DFT results

compound, symmetry, system, functional, remark, result
CaZnSi, "P63/mmc, hexagonal", "-2.25% biaxial strain in (0001), no Poisson relaxation", PBEsol, -, density of states within about 0.2 eV of the Fermi energy 0.274 states/eV per atom; strain energy per atom 13.91 meV atom⁻¹; average in-plane stress (σxx + σyy)/2 (tensile > 0) -4.867 GPa
Cu3Ir4, I4/mmm, -, LDA (VWN), -, density of states within about 0.2 eV of the Fermi energy 0.846 states/eV per atom
WHfTe4, Cm, -, rev-vdW-DF2, -, density of states within about 0.2 eV of the Fermi energy 0.662 states/eV per atom
WReSeS3, -, "isolated sheet, uniaxial strain of +2% parallel to the shortest primitive vector", LDA, -, density of states within about 0.2 eV of the Fermi energy 0.572 states/eV per atom
Ti3Ru2NiGa2Al, "Amm2, orthorhombic", -, PBEsol, -, density of states within about 0.2 eV of the Fermi energy 0.703 states/eV per atom
Ba4Sn, "I4/m, tetragonal", -, TM, -, density of states within about 0.2 eV of the Fermi energy 1.017 states/eV per atom
Ni2Pt, "P-3m1, trigonal", -, r²SCAN+SOC, -, density of states within about 0.2 eV of the Fermi energy 1.187 states/eV per atom; maximum site-projected spin moment 0.826 Bohr magnetons; magnitude of the largest atomic orbital magnetic moment 0.054 Bohr magnetons
Hf3NbC2Si2, "P3m1, trigonal", -, TM, -, density of states within about 0.2 eV of the Fermi energy 0.459 states/eV per atom
HfZrNi2Si4, "P4mm, tetragonal", at 4 GPa, r²SCAN+SOC, -, density of states within about 0.2 eV of the Fermi energy 0.565 states/eV per atom
NbCr2InB4, "Pmmm, orthorhombic", using the VCr2InB4 cell parameters, PBEsol, -, density of states within about 0.2 eV of the Fermi energy 0.448 states/eV per atom
Pd7Ag, "Fm-3m, cubic", -, LDA+SOC, -, density of states within about 0.2 eV of the Fermi energy 1.588 states/eV per atom; isotropic shear modulus μ (Hill approximation) 60.55 GPa; Hill-averaged Young's modulus 166.0 GPa; C11 259.7 GPa; C12 192.1 GPa; C44 89.42 GPa
NbW7, "P4/mmm, tetragonal", uniaxial strain ε = +1.2% along [110], LDA, -, density of states within about 0.2 eV of the Fermi energy 0.381 states/eV per atom
Ti2CuAl, "P21/m, monoclinic", uniaxial strain ε = +1.2% along [100], PBEsol, -, density of states within about 0.2 eV of the Fermi energy 0.742 states/eV per atom; strain energy per atom 0.578 meV atom⁻¹; applied uniaxial stress (σ > 0 for tension) 1.399 GPa
Na2RuBr6, R-3, on the lattice of Ag2RuBr6, revTPSS, -, density of states within about 0.2 eV of the Fermi energy 0.561 states/eV per atom; degree of spin polarisation around EF -99.87 %; maximum site-projected spin moment 1.407 Bohr magnetons
HfNb2In, "P4/mmm, tetragonal", -, r2SCAN, -, density of states within about 0.2 eV of the Fermi energy 0.897 states/eV per atom
Ti4PbC2Se, "P-6m2, hexagonal", -, optB86b-vdW, -, density of states within about 0.2 eV of the Fermi energy 0.480 states/eV per atom
Br, "I4/mmm, tetragonal", -, HSE06+D3(BJ), "doubtful: the k-mesh, or the interpolation on it, may be too coarse", density of states within about 0.2 eV of the Fermi energy 0.257 states/eV per atom; mean carrier speed at the Fermi energy 20.62 10⁵ m/s
TiFe4In, F-43m, -, WC, doubtful, density of states within about 0.2 eV of the Fermi energy 0.692 states/eV per atom; degree of spin polarisation around EF 5.65 %; maximum site-projected spin moment 1.708 Bohr magnetons
Co2Pt4AuCu, P4mm, -, MS1, -, density of states within about 0.2 eV of the Fermi energy 0.625 states/eV per atom; degree of spin polarisation around EF -25.43 %; maximum site-projected spin moment 2.145 Bohr magnetons
Mg2Cu2PAs, "P-6m2, hexagonal", -, LDA, -, density of states within about 0.2 eV of the Fermi energy 0.116 states/eV per atom
IrCoRhAl4, "Amm2, orthorhombic", ε_biax = +2% in the (001) plane, optB86b-vdW, -, density of states within about 0.2 eV of the Fermi energy 0.471 states/eV per atom
Au7Pb, "Fm-3m, cubic", -, r2SCAN, doubtful, density of states within about 0.2 eV of the Fermi energy 0.340 states/eV per atom; isotropic shear modulus μ (Hill approximation) 11.74 GPa; Hill-averaged Young's modulus 34.14 GPa; ν (Hill average) 0.454; vL (polycrystal) 2.828 km/s; aggregate shear-wave velocity VS 0.818 km/s
La2PdCuSi4, "Amm2, orthorhombic", using the La2NiCuSi4 cell parameters, MS-B86bl, -, density of states within about 0.2 eV of the Fermi energy 0.268 states/eV per atom
Ag9Pt, Pmmm, -, PBEsol, "doubtful: the k-mesh, or the interpolation on it, may be too coarse", density of states within about 0.2 eV of the Fermi energy 0.312 states/eV per atom